compound  case  method  result
gaseous LaCp2Br⁻  doublet, anion of: bromobis(cyclopentadienyl)lanthanum  ωB97X-D3(BJ)  Hirshfeld charge q(La) 0.29 e; charge on each cyclopentadienyl moiety by Hirshfeld partitioning -0.43 e; Hirshfeld charge q(Br) -0.43 e; integrated spin density on the La atom (Hirshfeld partitioning) 0.75; lowest Hirshfeld spin population on one cyclopentadienyl ligand 0.11; highest Hirshfeld spin population on one cyclopentadienyl ligand 0.12
gaseous La(OEt)3  name: triethoxolanthanum  ωB97X-D3(BJ)  Hirshfeld charge q(La) 1.03 e; stockholder (Hirshfeld) charge on each ethoxo ligand -0.34 e